Q: What does HSE06+D3 give for W3S2Se2Te2 (space group P3m1) (at 0.5 GPa)?
A: The mean electron effective mass is 0.54 m_e.

Task: estimate the DFT-PBEsol result for Sr6TeS4Se (space group C2/m) (at 2 GPa) (remark: doubtful).
Answer: mean electron effective mass 0.38 m_e

Task: estimate the v2-sregTM result for Sr4PBiS (space group I4mm, no. 107) (at 3 GPa).
Answer: mean electron effective mass 0.31 m_e

Q: What does DFT-PBEsol give for Al3AuO6 (space group P-1) (at 2 GPa)?
A: The mean electron effective mass is 2.06 m_e.

Task: estimate the DFT (LDA) result for PtSeO4 (space group Cmcm) (at 5 GPa).
Answer: mean electron effective mass 0.57 m_e

Task: estimate the DFT-PBEsol result for Cd3Hg2S5 (space group Imm2) (remark: doubtful: the gap is so narrow that the bands may be inverted).
Answer: mean electron effective mass 0.04 m_e

Task: estimate the DFT-PBEsol result for ordered Ba3Hf0.5Ti1.5O7 (space group Amm2, no. 38).
Answer: mean electron effective mass 0.65 m_e

Q: What does r²SCAN+D3(BJ) give for C8H9BrN2O3 (space group P-1, no. 2) (remark: doubtful)?
A: The mean electron effective mass is 3.93 m_e.